Calculated properties

formula  space group  system  method  remark  result
trimethylsilylated α-cristobalite SiO2(101) (2.4 OSiMe3/nm², 2.4 OH/nm²)  -  F atom (in F3Si; bonded to Si; one of 3 alike) of reacted SiF4 (split into CH3F3Si (with CH3 from the slab, with no bond to the surface) and F (on Si)), adsorbate coverage of 0.61 per nm²  HSE06 ΔSCF on r2SCAN+rVV10 geometries  not checked against measurements; one of several forms of this termination; other products may be lower  F 1s binding energy shift relative to F bonded to Si in gas-phase SiF4 -2.32 eV
bare AlN (10-10) substrate  -  F atom (in F4W; bonded to W; F-W 1.87 Å) of reacted WF6 (split into F4W (on Al and N) and 2 × F (on Al)), adsorbate coverage of 1.08 per nm²  PBEsol ΔSCF on r2SCAN+rVV10 geometries  not checked against measurements; other products may be lower  F 1s binding energy shift relative to F bonded to W in gas-phase WF6 -4.26 eV
bare RuAl(110)  -  F atom (in F5Mo; bonded to Mo, and to Al of the surface; F-Mo 2.20 Å, F-surface Al 1.83 Å; one of 2 alike) of reacted MoF6 (split into F5Mo (on Al and Ru) and F (on Al and Ru)), coverage 1.00 per nm²  r2SCAN ΔSCF on r2SCAN+rVV10 geometries  not checked against measurements; other products may be lower  chemical shift of the fluorine 1s binding energy relative to fluorine bonded to molybdenum in MoF6 vapour, corrected by adding the work function of the adsorbate-free surface -3.92 eV; initial-state contribution to the F 1s core-level shift relative to F bonded to Mo in gas-phase MoF6, with the work function of the adsorbate-free surface added -1.71 eV; F 1s final-state shift (screening part only) vs. Mo-bonded F in MoF6(g), after adding the adsorbate-free surface work function -2.21 eV
bare TiN (100) substrate  -  F atom (in C4F5; bonded to C, and to Ti of the surface) of reacted hexafluorobutadiene (split into C4F5 (on Ti) and F (on Ti)), adsorbate coverage of 0.86 per nm²  r2SCAN ΔSCF on r2SCAN+rVV10 geometries  not checked against measurements; other products may be lower  F 1s binding energy shift relative to F bonded to C in gas-phase C4F6 (1.35 Å from its heavy neighbor), with the adsorbate-free surface's work function added -3.43 eV; initial-state part of the F 1s shift (relative to F bonded to C in gaseous C4F6, 1.35 Å from its heavy neighbour, after adding the adsorbate-free surface's work function) -0.99 eV; final-state (screening) part of the F 1s shift (relative to F bonded to C in gaseous C4F6, 1.35 Å from its heavy neighbour, after adding the adsorbate-free surface's work function) -2.44 eV
bare m-HfO2(-111) surface  -  F atom (in C5HF6O2; bonded to C; F-C 1.34 Å; one of 3 alike) of reacted hexafluoroacetylacetone (enol) (split into C5HF6O2 (on Hf) and H (on O)), adsorbate coverage of 0.76 per nm²  HSE06 ΔSCF on r2SCAN+rVV10 geometries  not checked against measurements; other products may be lower  F 1s CLS w.r.t. the C-bound F site of gas-phase H(hfac) (heavy-neighbour distance 1.34 Å) -0.93 eV
clean α-Al2O3(0001)  -  F atom (bonded to Si, and to Al of the surface; F-Si 1.74 Å, F-surface Al 1.84 Å) of intact adsorbed SiF4, adsorbate coverage of 0.73 per nm²  PBEsol ΔSCF on r2SCAN+rVV10 geometries  not checked against measurements; partly dissociated, with a bond stretched by over 18%; a bond of the surface opens  F 1s binding energy shift relative to F bonded to Si in gas-phase SiF4 -1.87 eV
unpassivated silicon (100) in the p(2×2) tilted-dimer structure  -  F atom (in F3Si; bonded to Si; one of 3 alike) of reacted SiF4 (split into F3Si (on Si) and F (on Si)), adsorbate coverage of 0.85 per nm²  r2SCAN ΔSCF on r2SCAN+rVV10 geometries  not checked against measurements; other products may be lower  F 1s binding energy shift relative to F bonded to Si in gas-phase SiF4 -2.79 eV; initial-state F 1s chemical shift referenced to Si-bonded F in the free SiF4 molecule -0.60 eV; F 1s core-level shift minus its initial-state part, relative to F bonded to Si in gas-phase SiF4 -2.19 eV
wurtzite GaN  P63mc  vacancy–F complex (VGa–FN), charge -1, atom: F with 3 Ga at 2.06 to 2.09 Å, part of the defect  HSE06 ΔSCF on r2SCAN geometries  such values missed their lab check, which had only other elements  ΔEB(F 1s) relative to F_N (q = +2) -1.21 eV